formula, space group, case, functional, calculated band-gap energy [eV]
K2SrCd2Te4, C2/m, -2.4% biaxial strain in the (010) plane, mBJ, 2.03
La2Sc4As2S, Cm, -2.4% (001) biaxial strain, GGA-PBEsol, 0.00
Zn7STe6, I-4m2, -, GGA-PBEsol, 1.12
SnMgSSe, -, "free-standing 2D crystal, biaxial strain ε∥ = +1.5%", HSE, 2.03
intermetallic MnRh5Cu2, I4/mmm, -, HSEsol, 0.00
ScAl3N4 (scandium aluminum nitride), R3m, -, HSE, 4.20
PdPtSi2 (palladium platinum silicide), P4mm, +0.5% uniaxial deformation along [100], HSE, 0.00
Cd3ZnS2Te2, R3m, +1% (0001) biaxial strain, HISS+SOC, 1.01
intermetallic Mg2LaSmCu4, P-6m2, +1% uniaxial deformation along [0001], HSE, 0.00
CsScH2P2O8, P21/c, +1.5% uniaxial strain along [100], HSE, 7.09
NbW2Pt2Al4, C222, at 4 GPa, GGA-PBEsol, 0.00
M'-lutetium orthotantalate, -, -, GGA-PBEsol, 3.98
CdSn3Se2Te2, R3m, using the CdPb3Se2Te2 cell parameters, DFT-LDA, 0.37
intermetallic Cu6Al, R-3, -, GGA-PBEsol, 0.00
Cd2SnGeAs4, Fmm2, -, r²SCAN, 0.00
C32H22CuN8O4S4, P1, at a pressure of 4 GPa, LDA+U, 0.00